Q: What does harmonic transition-state theory on r2SCAN+rVV10//rev-vdW-DF2 give for the reaction cyclo[CH2CH2CHCHCH]* → CpH* + H* on Ru(10-11) (remark: the same calculation in rev-vdW-DF2 missed its lab check on barriers)?
A: The log₁₀ of the forward rate constant kf (s⁻¹) at 200 °C is 12.6, the log₁₀ of the forward rate constant kf (s⁻¹) at 300 °C is 12.8, the log₁₀ of the forward rate constant kf (s⁻¹) at 400 °C is 12.9 and the log10 kb (s⁻¹ per site, unit coverages) at 300 °C is 5.2.

Task: estimate the harmonic transition-state theory on rev-vdW-DF2 result for MoOCl₄* + B* → MoOCl₃* + BCl* on Mo(110) predosed to 23.2 B per nm² (1.12 nm² of surface per periodic cell) (remark: this method missed its lab check on clean surfaces' barriers; an adsorbed state may be short-lived; the barrier may be too high, as the path starts above the reactants' lowest state; DFT didn't follow the whole path).
Answer: log10 of the forward reaction rate per site in s⁻¹ at unit coverages and 200 °C 0.7, log10 of the forward reaction rate per site in s⁻¹ at unit coverages and 300 °C 2.6 and log10 of the forward reaction rate per site in s⁻¹ at unit coverages and 400 °C 4.0

Task: estimate the harmonic transition-state theory on r2SCAN+rVV10//rev-vdW-DF2 result for scission of surface-bound COH into surface-bound OH and a carbon adatom on Rh(111) (remark: the same calculation in rev-vdW-DF2 missed its lab check on barriers; the slab's lower magnetic state isn't used).
Answer: log₁₀ of the forward rate constant kf (s⁻¹) at 200 °C -5.2, log₁₀ of the forward rate constant kf (s⁻¹) at 300 °C -2.1, log₁₀ of the forward rate constant kf (s⁻¹) at 400 °C 0.0 and log10 kb (s⁻¹ per site, unit coverages) at 300 °C 1.0

Q: What does harmonic transition-state theory on rev-vdW-DF2 give for dissociation of adsorbed C₂H₂ into 2 adsorbed CH on Cu(111) (remark: this method missed its lab check on barriers; the saddle has no imaginary mode on a rigid slab)?
A: The log₁₀ of the forward rate constant kf (s⁻¹) at 200 °C is -8.5, the log₁₀ of the forward rate constant kf (s⁻¹) at 300 °C is -4.8, the log₁₀ of the forward rate constant kf (s⁻¹) at 400 °C is -2.1, the log10 kb (s⁻¹ per site, unit coverages) at 300 °C is 10.6 and the log10 of the reactive sticking probability at 300 °C is -8.9.

Q: What does harmonic transition-state theory on rev-vdW-DF2 give for breakdown of Ir(C₂H₅)Cl₂ already adsorbed on iridium (111) into IrCl₂* and C₂H₅* (remark: this method missed its lab check on barriers; only an estimate, as no saddle converged)?
A: The log₁₀ of the forward rate constant kf (s⁻¹) at 200 °C is 8.7, the log₁₀ of the forward rate constant kf (s⁻¹) at 300 °C is 9.3 and the log₁₀ of the forward rate constant kf (s⁻¹) at 400 °C is 9.8.

Q: What does harmonic transition-state theory on r2SCAN+rVV10//rev-vdW-DF2 give for cleavage of oxygen from surface-bound CH₃O, with CH₃ and O both staying adsorbed, on RuAl(100) terminated by aluminum (remark: the same calculation in rev-vdW-DF2 missed its lab check on barriers)?
A: The log₁₀ of the forward rate constant kf (s⁻¹) at 200 °C is -3.9, the log₁₀ of the forward rate constant kf (s⁻¹) at 300 °C is -0.7, the log₁₀ of the forward rate constant kf (s⁻¹) at 400 °C is 1.5 and the log10 kb (s⁻¹ per site, unit coverages) at 300 °C is -7.1.

Task: estimate the harmonic transition-state theory on RPBE//rev-vdW-DF2 result for SiHF₃* → SiF₃* + H* on W(110) (remark: it probably has a faster way to split; no saddle was found on the path; the reactant is unbound in this method, so this means little).
Answer: log₁₀ of the forward rate constant kf (s⁻¹) at 200 °C 13.0, log₁₀ of the forward rate constant kf (s⁻¹) at 300 °C 13.1 and log₁₀ of the forward rate constant kf (s⁻¹) at 400 °C 13.1

Task: estimate the harmonic transition-state theory on RPBE//rev-vdW-DF2 result for CH₃CH₂CH₃* dissociation to CH₃CH₂CH₂* + H* over the Ru/Si-terminated CsCl-type RuSi(110) slab (remark: the reactant is unbound in this method, so this means little).
Answer: log₁₀ of the forward rate constant kf (s⁻¹) at 200 °C -1.8, log₁₀ of the forward rate constant kf (s⁻¹) at 300 °C 0.5 and log₁₀ of the forward rate constant kf (s⁻¹) at 400 °C 2.2